Calculated properties

Ga5Al2P3Sb4 (R3m), -3% biaxial strain in the (0001) plane by PET-OMAD-S (machine-learned potential) -> energy relative to the unstrained structure 17.83 meV per atom, mean in-plane stress (negative in compression) -3.995 GPa
LaBaCl$_5$ (C2/c) by DFT-r2SCAN -> volume per atom 28 A^3/atom
KScTe$_2$ (R3m) by GW (G0W0 from r2SCAN) -> calculated bandgap 2.4 eV
CdZr$_4$Sc (Cmmm) by DFT-r2SCAN (remark: doubtful: it relaxed to a cell whose proportions differ from the given one's by over 8%; without LO-TO splitting) -> highest Γ-point phonon frequency 195 cm-1